DFT results

We ran DFT-r2SCAN on triclinic GaRbF3 (P-1) and found that its ε_s is 5.7.
We ran SOGGA on orthorhombic AuMgRbS2 (Cmme) (remark: doubtful) and found that its direction-averaged hole mass m_h (harmonic mean) is 0.409 m0.
We ran GAM on tetragonal InCu2Ca (P4/mmm) and found that its θ_D from elastic constants is 272.7 K.
We ran DFT-r2SCAN on orthorhombic Ag2Te (disilver telluride) (P212121) and found that its highest Γ-point phonon frequency of the simulation cell is 160.7 cm-1.